compound	system	functional	remark	result
an O vacancy in amorphous In-Ga oxide (In:Ga = 3:1)	mean over samples, Fermi level at the conduction band minimum, against ½O2	r2SCAN	a learned potential made the glass; not checked against measurements	formation energy at the most stable site (charge +2) 1.24 eV; formation energy at the most stable site (charge 0) 2.56 eV
atomic O adsorbed on Ru(0001) precovered with 5.0 O per nm²	1.59 nm² cell	r2SCAN+rVV10//rev-vdW-DF2	the same calculation in rev-vdW-DF2 missed its lab check on clean surfaces	formation energy (against H2O(g) and H2(g)) -0.14 eV
clean GaAs(001)-β2(2×4)	neutral P atom on As's site, surface cell area 2.55 nm²	r2SCAN+rVV10	-	mean length of the P atom's bonds to the host (in the top atomic layer) 2.37 Å; mean length of the P atom's bonds to the host (in the third atomic layer (a fourfold site)) 2.35 Å; mean length of the P atom's bonds to the host (in the third atomic layer (a threefold site next to one anion)) 2.37 Å; mean length of the P atom's bonds to the host (in the fifth atomic layer) 2.36 Å; mean length of the P atom's bonds to the host (in the seventh atomic layer) 2.37 Å
solid Rh(C6H10)(C5H5) (C6H10 has SMILES C=CCCC=C)	molecular crystal, space group Pc, 2 formula units per primitive cell, hypothetical packing copied from the Co analogue, an ordered model of a disordered crystal	rev-vdW-DF2	this method missed its lab check on differences between like compounds; this functional's sublimation energies depend on the pseudopotentials	static sublimation energy (no vibrations) 89.5 kJ/mol; sublimation enthalpy at 298 K (estimated as the static energy minus 2RT) 84.5 kJ/mol; energy to separate the crystal into unrelaxed molecules 90.8 kJ/mol; energy change of a free molecule on relaxing from its shape in the crystal -1.3 kJ/mol
gas-phase dissociation BMe → B + CH3	-	PBE0-D3(BJ)//ωB97X-D3(BJ)	not checked against measurements	bond dissociation energy at 0 K 3.92 eV
gas-phase reaction MoHF3 → MoF2 + HF	-	transition-state theory on r2SCAN-D4//PBE0-D3(BJ)	not checked against measurements; the products need a change of spin	log10 of the high-pressure rate constant in s⁻¹ (200 °C) -17.8; log10 of the high-pressure rate constant in s⁻¹ (300 °C) -12.2; log10 of the high-pressure rate constant in s⁻¹ (400 °C) -8.3
amorphous Al2O3 with 7.2 OH/nm²	reaction [C2H3O2]* + Mo(C6H6)2 → [C2H3O2]Mo(C6H6)* + C6H6 at a full inhibitor layer of acetic acid (bound by AcOH + OH* → C2H3O2* + H2O; 5.4 per nm²), less one molecule per cell,, 1.11 nm² surface unit cell	HSE06-D3(BJ)//r2SCAN+rVV10	not checked against measurements; a lower path may exist; from a constrained structure, not a true saddle; one patch of a glass that a learned potential made; the constraint may raise the top; the reference layer relaxed to a lower form; the slab has a lower form; the true top may be higher	activation barrier (from the adsorbed state) 2.62 eV
Si on C's site near the interface of SiO2 on the polar faces of 4H-SiC	3.8 Å into the 4H-SiC from interface 1, the Si face, (0001), of 4H-SiC against SiO2, at a site bonded to 4 Si	HSE06	one site in one model; this method missed its lab check	effective correlation energy U (charge +1) 0.53 eV
O diffusion along the coincidence interface of Rh(111) with two sheets of graphene	13:16 surface unit cell match, twist angle 13.9°, graphene strain -1.6% and -1.6%	RPBE+D4	the same calculation in r2SCAN missed its lab check; an idealized interface; its dispersion energy is unsure	energy of the substitutional O above the most stable state of O there 1.92 eV; energy of the interstitial O above the most stable state of O there 0.00 eV
reaction Al(CH3CH(CH3)O)(N(CH3)2)* → Al(N(CH3)2)* + CH3CH(CH3)O* on Al-terminated γ-TiAl(110)	-	optB88-vdW//rev-vdW-DF2	the same calculation in rev-vdW-DF2 missed its lab check	activation barrier from the adsorbed reactant 0.84 eV
rock salt AlN with Gd on 16.7% of the cation sites	stress-free, one quasi-random Al40Gd8N48 cell	r2SCAN+rVV10	-	volume per cation site 19.43 Å³
first-order saddle point along the gas-phase silylation pathway from RhCl(CO)2 + SiH2Cl2 to Rh(SiHCl2)(CO)2 + HCl	singlet PES, step 1/2	ωB97X-D3(BJ)	-	Rh-Cl distance (bond that the reaction breaks) 2.30 Å; Rh-Cl Mayer bond order (bond that the reaction breaks) 0.78; H-Si distance (bond that the reaction breaks) 1.53 Å; H-Si Mayer bond order (bond that the reaction breaks) 0.65; Rh-Si distance (bond that the reaction forms) 2.78 Å; Rh-Si Mayer bond order (bond that the reaction forms) 0.28
epitaxial Nb film lattice-matched in plane to bare Ti-terminated TiN(111)	-	PBEsol	the same calculation in r2SCAN+rVV10 missed its lab check on wetting; the program warned about an electronic state; the slab's magnetism may be an artefact	binding energy per atom of the first monolayer against free atoms (positive if bound) 7.46 eV
gallium on the boron site in freestanding monolayer h-BN	-	HSE06	such values missed their lab check	transition level above valence band (0/-1) 4.42 eV; transition level relative to the vacuum level (0/-1) -2.15 eV
amorphous oxide with a metal composition of In:Ga:Zn = 4:2:3	O atom (of a hydroxyl; neighbours Ga at 2.11 Å (which has 6 O), In at 2.18 Å (6 O), In at 2.51 Å (6 O); H at 1.008 Å; 1.01 Å from the defect) at interstitial H (charge +1; as a hydroxyl; nearest metals Ga at 2.5 Å, In at 2.5 Å, In at 2.6 Å, Ga at 2.7 Å and In at 2.8 Å)	HSE06 ΔSCF on r2SCAN geometries	a learned potential made the glass; without the cell's charged background, about 0.2 eV higher per unit of positive charge	core-level O 1s binding-energy shift (relative to its element's mean in the defect-free film) 0.95 eV
isolated MgO(100) slab of 8 cation planes built from the B1 (Fm-3m) phase	double-sided adsorption, 2 HCl per side per (2×2) cell of 35 Å²	r2SCAN+rVV10	not checked against measurements; sensitive to the arrangement of H	mean bond length in cation layer 7 (counted from the face with the higher vacuum level) 2.090 Å; mean bond length in cation layer 8 (counted from the face with the higher vacuum level) 2.132 Å